Simulation summary

crystal; space group; case; theory; remark; Ca-43 hyperfine principal value with the smallest modulus [MHz]; ⁴³Ca hyperfine tensor eigenvalue of intermediate absolute value [MHz]; principal ⁴³Ca hyperfine coupling largest in magnitude [MHz]
rutile SnO2; P42/mnm; Ca on the Sn site, charge 0, spin 1, about C2v symmetry, nucleus: Ca with 6 O at 2.17 to 2.38 Å, part of the defect, 2.38 Å from the atom with the most spin; HSE; the isotropic part lacks core polarization; 2.22; 2.31; 2.51